Calculated properties

Within r2SCAN, an O atom (bonded to 2 Ga and 1 Zn; 2.55 Å from the defect) at an O vacancy (charge +2; the missing O was bonded to 1 Ga and 2 Zn; nearest metals Zn at 2.3 Å, Ga at 2.3 Å, Ga at 3.0 Å, Zn at 3.2 Å and Ga at 3.8 Å) in amorphous InGaZnO4 of low density (5.53 g/cm³) (remark: not checked against measurements; a learned potential made the glass; includes a lasting rearrangement of the glass; without the cell's charged background, about 0.2 eV higher per unit of positive charge; with the core hole its sign may differ) is found to have an initial-state O 1s core-level binding energy shift relative to the O average in the defect-free film of 0.06 eV and an initial-state O 1s core-level binding energy shift relative to the same atom in the defect-free structure of 0.07 eV.